r2SCAN + harmonic transition-state theory gives a Si dangling bond (backed by two Si and one Ge, a model of the Pb1 centre) near the interface of SiO2 on Si0.75Ge0.25(001) strained to the silicon lattice (1.0 Å into the Si0.75Ge0.25 from interface 1, total charge +1, reaction: Si-H → bare Si + H in a nearby bond) (remark: one path at one site in one model; only H's modes are counted; no tunnelling; the same calculation in HSE06 missed its lab check) a hydrogen-to-deuterium isotope effect on the backward reaction rate at 125 °C of 1.8 and a hydrogen-to-deuterium isotope effect on the backward reaction rate at 400 °C of 1.6.